Computed values

| Crystal | Space group | Theory | States at Fermi level with spin-orbit coupling [per eV per atom] |
|---|---|---|---|
| monoclinic La3PtSn3 | C2/m | r²SCAN | 0.53 |
| tetragonal Ni5Sn7 | I4mm | r²SCAN | 0.35 |